Computed values

Formula; Space group; Theory; Result
Na₄MgGe₂S₆; C2; r2SCAN meta-GGA; "field gradient Vzz (Mg) -0.173 ×10²¹ V/m²; field gradient's asymmetry (Mg) 0.12; quadrupole coupling size (Mg) 0.833 MHz; highest NQR line (Mg) 0.249 MHz; field gradient Vzz (Ge) -6.07 ×10²¹ V/m²; field gradient's asymmetry (Ge) 0.11"
CsAgZrSe₂S; P2₁/m; r2SCAN+rVV10; "field gradient Vzz (Cs) -7.21 ×10²¹ V/m²; field gradient's asymmetry (Cs) 0.69; quadrupole coupling size (Cs) 0.598 MHz; highest NQR line (Cs) 0.122 MHz; field gradient Vzz (Ag) 1.18 ×10²¹ V/m²; field gradient's asymmetry (Ag) 0.21"